- HfMoNb in P4/nmm: PBEsol lowest optical phonon at the zone centre (negative if imaginary) 13.17 cm⁻¹
- orthorhombic ordered Cd0.5Zn0.5S in Pna21: r2SCAN volume 22.3 Å³ per atom
- cubic BiLiCs2Cl6 in Fm-3m: MS1 volume 30.7 Å³ per atom
- Cr3Ge in Fm-3m: PET-OMat-S (machine-learned potential) formation energy 0.03 eV per atom